Computed values

We ran LDA on ordered KAl0.5In0.5Sb [Cm, monoclinic] and found that its bulk modulus is 26 GPa. When Co1 Fe2 Zn1 [P4mm, tetragonal] is calculated with MACE-MPA-0 (machine-learned potential), the bulk modulus is 156 GPa. When InTlBr6 [R-3] is calculated with LDA, the bulk modulus is 39 GPa. We ran PBEsol on ordered Mg0.25Cd0.5Zn0.25S [P-42m, tetragonal] and found that its bulk modulus is 65 GPa. When Au4 Nb1 [I4/mmm, tetragonal] is calculated with SevenNet-l3i5 (machine-learned potential), the bulk modulus is 157 GPa. When Mg5Ni6Al [Immm] (on the lattice of Mg5Pt6Al) is calculated with r2SCAN, the bulk modulus is 55 GPa. When CsRbOsO4 [I-4] is calculated with MACE-MPA-0 (machine-learned potential), the bulk modulus is 18 GPa. We ran PBEsol on Mg1 Pb3 S4 [R-3m, rhombohedral] and found that its bulk modulus is 64 GPa. When Pd1 Sc2 Zn1 [Fm-3m, cubic] is calculated with PBEsol, the bulk modulus is 103 GPa. We ran PET-OMat-S (machine-learned potential) on Al4 Ga2 Ni1 Y1 [R-3m, rhombohedral] and found that its bulk modulus is 75 GPa. When Ge1 Hf3 O1 [Cmcm, orthorhombic] is calculated with SevenNet-l3i5 (machine-learned potential), the bulk modulus is 154 GPa. When Zr2WAl2 [P4/mbm] is calculated with HSE06, the bulk modulus is 147 GPa.